| Formula | Space group | Theory | Remark | CBM effective mass [m_0] |
|---|---|---|---|---|
| W2Mo2S7Se | P3m1 | r2SCAN+D3(BJ) | - | 0.63 |
| Cs2SCl6 | #225 | mBEEF | - | 0.81 |
| Ag2ZnSiSe4 | Pmn21 | GGA-PBEsol | - | 0.09 |
| BeMg2ZnS4 | #111 | GGA-PBEsol | - | 0.25 |
| CaO3 | #41 | AK13 | doubtful | 2.57 |
| Rb2LaScS4 | #10 | r2SCAN+D3(BJ)-ATM | doubtful | 0.71 |
| Na3AgLi2Sb2 | #156 | r²SCAN | - | 0.09 |
| Sn4S3O3 | #8 | r2SCAN+rVV10 | - | 0.53 |
| Ba4Mg2Sb3As | #8 | r²SCAN | - | 0.39 |
| CsSnSbBr6 | P312 | GGA-PBEsol | - | 0.64 |
| CsNaHgO2 | #107 | AM05 | - | 0.71 |
| NaAg3ZrTe4 | P-43m | HSE | - | 1.13 |
| Ba4Hf3TiO12 | #38 | AM05 | - | 2.42 |
| Ag3SF | #146 | r²SCAN | - | 0.29 |
| LaSb2O4Cl | #123 | SCAN+rVV10 | - | 0.29 |
| NaScW2O8 | I-4 | MS-B86bl | - | 2.08 |
| K2RbSc3Se6 | #8 | WC | doubtful | 0.80 |
| CaMgAsH | #129 | mBJ | - | 0.44 |
| Li4AgCl5 | #160 | vdW-DF-C09 | - | 0.72 |
| CsMgTlF4 | #107 | r2SCAN+D3(BJ) | - | 0.66 |
| Cs2Li2MgZnS4 | C222 | TASK | - | 0.45 |
| HfRuI6 | #162 | r2SCAN+D3(BJ) | - | 1.08 |
| CsRbCa2Sb2 | #99 | r²SCAN | doubtful | 0.65 |
| ScInN2 | #12 | WC | - | 0.43 |
| AgZnAlS3 | #8 | rev-vdW-DF2 | - | 0.19 |
| CsK4Cl5 | #71 | LDA | - | 0.42 |
| YAlI4 | C2/m | r2SCAN+rVV10 | doubtful | 0.89 |
| NaLi3Cl3Br | Pm-3m | BEEF-vdW | - | 0.44 |
| KLi2Cu3P2 | #166 | r²SCAN | - | 0.11 |
| Sn2AuI7 | #2 | GGA-PBEsol | doubtful | 0.40 |
| Pb2F2ClBr | #99 | r²SCAN | - | 0.42 |
| Li2InO2F | #164 | TASK | - | 0.59 |